DFT results

Formula; Case; Method; Remark; E − E_rutile [meV per formula unit]
anatase TiO2:Al,Ta (4 Al and 4 Ta at Ti sites, 8-formula-unit cell); lowest arrangement found, stress-free; LDA; "the same calculation in r2SCAN+rVV10 missed its lab check; these methods wrongly put other TiO2 phases below rutile"; 36.5
16-formula-unit anatase TiO2 cell containing 1 substitutional Ga_Ti and 1 interstitial H_i; lowest arrangement found, stress-free; LDA; "the same calculation in r2SCAN+rVV10 missed its lab check; the rutile cell can't hold a distortion that may lower it; these methods wrongly put other TiO2 phases below rutile"; -11.2
anatase TiO2:Hf (2 Hf_Ti per 8 f.u.); one quasi-random cell, stress-free; LDA; "the same calculation in r2SCAN+rVV10 missed its lab check; these methods wrongly put other TiO2 phases below rutile"; -38.2
alpha-PbO2-type polymorph of TiO2 with 1 beryllium and 2 tantalum co-substituted for titanium in every 8 formula units; lowest arrangement found, stress-free; LDA; "the same calculation in r2SCAN+rVV10 missed its lab check; the rutile cell is partly reconstructed; the α-PbO2-type cell is partly reconstructed; these methods wrongly put other TiO2 phases below rutile; the α-PbO2-type cell's phonons weren't tested"; -2.5